First-principles data

According to DD-r2SCAN, the Se_Si–V_Si center in Si (net spin 1 μB at charge +1 and 2 μB at charge 0) (remark: the spin is unsure; such values missed their lab check) has an emission bandwidth at 0 K for electron capture by a center of charge +1 of 0.13 eV.
According to r2SCAN+rVV10, HfO2 (Pbcn, SG 60) with aluminum at 12.5% of cation sites, charge neutrality being kept by oxygen vacancies at 3.12% of oxygen sites (stress-free, one quasi-random Hf28Al4O62 cell) has a mean Bader charge on Al atoms of 2.59 e, a mean Bader charge on Hf atoms of 2.73 e and a mean Bader charge on O atoms of -1.40 e.
According to DD-PBE0, an interstitial H2 in amorphous InGaZnO_x (In:Ga:Zn = 4:2:3) (mean over sites beside voids) (remark: a learned potential made the glass; not checked against measurements) has a minimum activation energy for one-step splitting of H2 into one metal-bonded H and one OH group at charge 0 of 0.47 eV and a smallest site-to-site hopping barrier of H2 (one hop, charge 0) of 1.47 eV.
At the DFT (r2SCAN) level, the Zr adatom on the mixed Si/Zr-terminated ZrSi(111) surface (CrB structure) (ideal cut, lowest-energy termination) (remark: this method missed its lab check on pure metals' adatoms; uses lower magnetic states in which it wasn't relaxed; the path runs obliquely to this direction) shows a migration energy along [1-10] of 0.77 eV, a sum of formation and migration energies for diffusion along [1-10], stoichiometric composition at 300 °C of 3.52 eV, an energy barrier to migration at right angles to [1-10] of 0.77 eV and a diffusion activation energy normal to [1-10], including the defect formation energy, for the stoichiometric crystal at 300 °C of 3.52 eV.
According to r2SCAN ΔSCF on r2SCAN+rVV10 geometries, an F atom (in ClF2; bonded to Cl; F-Cl 1.64 Å) of reacted ClF3 (split into ClF2HO (with OH from the slab, with no bond to the surface) and F (on Si)) on OH-terminated α-cristobalite SiO2(101) bearing 4.9 single Si–OH groups per square nanometer (coverage 0.61 per nm²) (remark: its lab check passed, but had no case like this; other products may be lower; less sure, as electrons probably drifted into a level that the hole pulls down) has a F 1s BE (vs. E_vac of the adsorbate-free surface, one-point calibration to experiment) of 692.40 eV.
At the DFT-PBEsol level, wurtzite-type AlN with magnesium substituted on 25% and tin on 25% of the cation sites (stress-free, one quasi-random Al24Mg12Sn12N48 cell) shows an open-circuit longitudinal sound velocity along the c axis of 8.09 km/s.
At the ωB97M-V//ωB97X-D3(BJ) level, dissociative electron capture by gaseous SbCl3(OH2) to give SbCl2(OH2) + Cl⁻ (remark: not checked against measurements) shows a thermodynamic threshold energy at 0 K of -0.17 eV.
According to r2SCAN ΔSCF on r2SCAN+rVV10 geometries, a C atom (bonded to 3 F and C; one of 2 alike) of intact adsorbed hexafluoroacetylacetone (enol) on (2×2) phase of fcc-site O on Ir(111) at 1/4 ML coverage (coverage 0.98 per nm²) (remark: not checked against measurements; a bond of the surface opens) has a core-level C 1s binding-energy shift (relative to C bonded to 3 F and C in gaseous Hhfac, 1.34, 1.34, 1.34 and 1.52 Å from its heavy neighbours, after adding the adsorbate-free surface's work function) of -1.94 eV, an initial-state part of the C 1s shift (relative to C bonded to 3 F and C in gaseous Hhfac, 1.34, 1.34, 1.34 and 1.52 Å from its heavy neighbours, after adding the adsorbate-free surface's work function) of -0.04 eV and a final-state (screening) part of the C 1s shift (relative to C bonded to 3 F and C in gaseous Hhfac, 1.34, 1.34, 1.34 and 1.52 Å from its heavy neighbours, after adding the adsorbate-free surface's work function) of -1.90 eV.
According to harmonic transition-state theory on rev-vdW-DF2, the surface reaction AlI2* + CuCl* ⟶ AlClI2* + Cu* on the Al-terminated (001) slab of θ-phase CuAl2 (remark: this method missed its lab check on barriers) has a log10 of the forward rate constant in site⁻¹ s⁻¹ at 200 °C and unit coverages of 10.1, a log10 of the forward rate constant in site⁻¹ s⁻¹ at 300 °C and unit coverages of 10.6 and a log10 of the forward rate constant in site⁻¹ s⁻¹ at 400 °C and unit coverages of 10.9.
At the hybrid DFT (HSE06) level, the point defect Sb_Ga in gallium nitride GaN (charge +1, spin 1/2, about C3v symmetry, nucleus: Ga with 4 N at 1.94 to 1.98 Å, 7.34 Å from the atom with the most spin) (remark: the isotropic part lacks core polarization) shows a ⁶⁹Ga isotropic hyperfine coupling of 7.21 MHz and a b(⁶⁹Ga) (axial hf term, A∥ = a + 2b) of 0.25 MHz.
At the B3LYP-D4/C-PCM with no outer waters level, [Fe(C4H3O6)(H2O)3] dissolved in water (octahedral, sextet, ligand bound by 1 alcohol O and 2 carboxyl O, protonated at alcohol O; ligand, in any protonation state: L-tartrate) shows a bond length from Fe to the ligand's alcohol O of 1.880 Å, a shortest Fe–O bond distance to the ligand's carboxyl O of 2.019 Å, a longest Fe–O(carboxyl) bond length of 2.028 Å, a distance from Fe to the nearest coordinated water oxygen of 2.116 Å and a Fe–H2O bond length (max) of 2.138 Å.
At the r2SCAN+rVV10 level, pseudomorphic Ta/Ir(110) (remark: this method missed its lab check on wetting) shows a ΔE per atom for adding monolayer 1 from unstrained bulk metal (< 0 for wetting) of -1.13 eV, an energy cost per atom of growing monolayer 2 from strain-free bulk metal of 0.45 eV, an energy cost per atom of growing monolayer 3 from strain-free bulk metal of 0.12 eV, a difference in surface energy between the 1 ML-covered and clean substrate, film atoms referenced to the bulk metal of -1.74 J/m^2, a −E_ads per atom for the first monolayer, relative to free atoms (positive = bound) of 9.43 eV and a first-monolayer subsurface energy relative to the surface overlayer, per atom (negative if burial is favoured) of -0.65 eV.
According to rev-vdW-DF2, an ordered monolayer of the thiol C12H10S (R-SH → RS* + H*, R = biphenyl-4-yl, H* on a surface anion) on clean (0001) facet of α-phase Al2O3 (2.56 molecules per nm², 1 per cell) has a mean count of surface attachment bonds of 1 per molecule and an adsorbate–substrate bond distance r(S–Al) of 2.28 Å.
According to rev-vdW-DF2, atomic Cl adsorbed on Si-terminated C54-TiSi2(111) precovered with 3.7 N(CH3)2 per nm² (1.36 nm² cell) (remark: this method missed its lab check on clean surfaces) has an adsorbate binding energy (negative = attractive) of -3.39 eV and a weakening of adsorption relative to the clean surface (positive if weaker) of -0.09 eV.
At the rev-vdW-DF2 level, gaseous CuC10H17N2 in the saturated vapor over solid Cu2(C10H17N2)2 (C10H17N2 has SMILES CC1(C)CC2CC(C)(C)[N-]C2=N1) (molecular crystal, space group Pbca, 4 formula units per primitive cell) (remark: this method missed its lab check on differences between like compounds; melting and decomposition are ignored; this method overstates metal-organics' vapor pressures, on average over tenfold; this functional's sublimation energies depend on the pseudopotentials) shows a mole fraction at T(P_vap = 1 Torr) of 1.2e-19.
According to r2SCAN+rVV10, the reaction SiH4(g) → SiH3* + H* (dissociative adsorption) at the two atoms of one dimer (bare Si and bare Si) on clean Si0.75Ge0.25(001)-2×1, strained to the lattice of Si (−1.0%) (2.36 nm² cell) (remark: one random arrangement of the alloy) has a R(Si-Si) in the transition-state geometry, new bond of 2.77 Å, a transition-state interatomic distance of the H–Si bond made in the reaction of 1.60 Å, a d(Si–H) at the TS (bond cleaved) of 1.73 Å and a lower bound on the imaginary vibrational wavenumber of the transition state of 177 cm-1.
At the HSE06 ΔSCF on r2SCAN geometries level, the O_S–V_Mo center in 2H-MoS2 (2H polytype, at the measured lattice, charge -2, atom: O with 2 Mo at 1.91 to 2.00 Å, part of the defect) (remark: such values missed their lab check) shows an O 1s core-level binding energy shift relative to substitutional O on the S site in charge state 0 of -1.97 eV.
According to scalar-relativistic r2SCAN, a free pair of neutral nitrogen and oxygen atoms (lowest electronic state found) has an energy of the highest occupied orbital at an internuclear distance of 0.6 Å of -2.32 eV, an energy of the highest occupied orbital at an internuclear distance of 0.7 Å of -2.27 eV, an energy of the highest occupied orbital at an internuclear distance of 0.8 Å of -1.00 eV, an energy of the highest occupied orbital at an internuclear distance of 0.9 Å of -1.82 eV and an energy of the highest occupied orbital at an internuclear distance of 1 Å of -3.18 eV.
According to r2SCAN-D4/SMD//B3LYP-D4 with no outer waters and a literature proton hydration energy, the aqueous equilibrium [TiCl3(OH)(H2O)2] ⇌ [TiOCl3(H2O)2]⁻ + H⁺ (remark: the same calculation in ωB97M-V/SMD missed its lab check; the method's mean absolute error on like measurements is 4.0 log units) has an acid ionization constant (pK_a) at 25 °C of -0.5.
At the r2SCAN-D4//rev-vdW-DF2 level, gaseous InC9F6H16NO2 in the saturated vapor over solid In2(C7H10F6NO2)2(Me)4 (C7H10F6NO2 has SMILES COCCNCC([O-])(C(F)(F)F)C(F)(F)F) (molecular crystal, space group P21/c, 2 formula units per primitive cell) (remark: the same calculation in rev-vdW-DF2 missed its lab check on differences between like compounds; melting and decomposition are ignored; this method overstates metal-organics' vapor pressures, on average over tenfold) shows a mole fraction at T(P_vap = 1 Torr) of 0.95.
According to ωB97M-V//ωB97X-D3(BJ), gaseous Ga(OiPr) (name: isopropoxogallium) has an E(cation, optimized) − E(cation, neutral geometry) of -0.21 eV.
At the r2SCAN + a Boltzmann size-effect model level, B2 ScAg in Pm-3m, No. 221 ((110) top surface, current in that plane and perpendicular to [001], single crystal with fully diffuse surfaces) (remark: not checked against measurements; its bulk resistivity comes from a calculation that missed its lab check) shows a resistivity at 295 K for a film thickness of 5 nm of 34.6 μΩ-cm, a resistivity at 295 K for a film thickness of 10 nm of 26.3 μΩ-cm and a resistivity at 295 K for a film thickness of 20 nm of 22.4 μΩ-cm.
According to rev-vdW-DF2 on r2SCAN+rVV10 geometries, one HCl molecule in a-SiCN:H with 21 at.% H (modeled as Si46N32C26H28) (remark: not checked against measurements; the glass is a bond-switching model; for the intact gas, which may also react with the glass; may be too low, as a cell with no path isn't counted) has a barrier to permeation (highest point of the easiest path through the glass, relative to the free gas, median from one cell) of 0.90 eV.
According to PBEsol (partly with r2SCAN force constants) + T-matrix and Boltzmann transport, H on N's site in β-Si3N4 in P63/m (2c (on the threefold axis) N site, charge +2, no free-carrier scattering, averaged over directions) (remark: the same calculation in r2SCAN missed its lab check on dopants that give free carriers; the defect's scattering is probably a little low; this method makes the pure crystal's conductivity far too high; rough, as a distortion around the defect is nearly unstable) has a lattice heat conductivity for 1 × 10¹⁷ defects per cubic centimetre at 300 K of 163 W/m·K, a 300 K lattice thermal conductivity at a defect density of 1E18 cm-3 of 160 W/m·K, a κ_lat(300 K) at a defect concentration of 1×10¹⁹ cm⁻³ of 140 W/m·K, a κ_latt(300 K) at a defect concentration of 1×10²⁰ cm⁻³ of 79.7 W/m·K and a κph (T = 300 K, n_def = 1 × 10²¹ cm⁻³) of 30.5 W/m·K.
According to transition-state theory on rev-vdW-DF2//r2SCAN+rVV10, the reaction [C5H6O2]H* + Ru(dmpd)2 → [C5H6O2]Ru(dmpd)* + Hdmpd (Ru(dmpd)2 = bis(2,4-dimethylpentadienyl)ruthenium) at a full inhibitor layer of acetylacetone (enol) (bound by Hacac → C5H7O2* + ½ H2; 2.5 per nm²) on bare ruthenium(0001) (1.57 nm² cell, gas at 10 Pa) (remark: not checked against measurements; with estimated vibrations) has a common logarithm of the forward reaction rate coefficient (per second, from the adsorbed state) at 250 °C of -5.2.
At the B2GP-PLYP-D3(BJ)//ωB97X-D3(BJ) level, gaseous ZrCl(OH)3 (name: chlorotrihydroxozirconium) (remark: not checked against measurements; a structure keeps a stray imaginary mode) shows an AIE of 10.48 eV.
At the ωB97M-V/C-PCM//B3LYP-D4 with no outer waters and a literature proton hydration energy level, the dissociation step [Al(C2O4)(H2O)4]⁺ = [Al(C2O4)(OH)(H2O)3] + H⁺ (aqueous) (ligand, in any protonation state: oxalate) (remark: the same calculation in ωB97M-V/SMD missed its lab check) shows an acid ionization constant (pK_a) at 25 °C of -4.8.
According to RPBE, pseudomorphic Au on Rh(111) (remark: the same calculation in r2SCAN+rVV10 missed its lab check on wetting; a layer relaxed to another structure in this method) has an energy cost per atom of growing monolayer 3 from strain-free bulk metal of 0.13 eV.
According to CCSD(T)//PBE0-D3(BJ), the gas-phase reaction SbHCl2 → SbCl2 + H has a BDE_298 of 258.8 kJ/mol.
At the DD-PBE0 level, the O-site N dopant in amorphous InGaZnO (In/Ga/Zn = 2/2/1) (at an O site originally bonded to In at 2.04 Å, In at 2.06 Å, In at 2.07 Å, Fermi level at the conduction band minimum, against ½N2 and ½O2) (remark: a learned potential made the glass; not checked against measurements, and a related check on crystals missed; a single hole may be bound too weakly; one site in one model) shows a ΔEf (charge 0) of 4.87 eV.
At the r2SCAN+rVV10 level, wurtzite-type GaN with zinc substituted on 16.7% and titanium on 16.7% of the cation sites ((0001) film at 0% biaxial strain, one quasi-random Ga32Zn8Ti8N48 cell, single domain) (remark: not checked against measurements) shows an elastic modulus C11 of 314 GPa, an elastic modulus C12 of 139 GPa, an elastic modulus C13 of 114 GPa, an elastic modulus C33 of 320 GPa and an elastic modulus C44 of 79 GPa.
At the ωB97M-V//ωB97X-D3(BJ) level, gaseous ZnEt2(PMe3) (name: diethyl(trimethylphosphine)zinc) shows a C 2p character of the vertically ionized orbital of 77 %, a H 1s character of the vertically ionized orbital of 10 %, a C 2s character of the vertically ionized orbital of 6 %, a portion of the vertically ionised orbital falling outside the shells occupied in the free atoms of 5 % and a r.m.s. radius of the orbital that loses an electron on vertical ionisation of 2.3 Å.